We ran TASK on a neutral Se vacancy in Rb5RhSeO2 (P4/mmm) (36-atom cell) and found that its M_tot per cell is 8.004 μB and its largest local spin magnetic moment μ_spin is 1.411 μB.

We ran PBEsol on the Ag(Ru) defect (site 5 of 5) in Ru₅Co (P3̄m1, No. 164) (2.5% Ag doping) (remark: doubtful) and found that its M_tot per cell is 8.688 μB.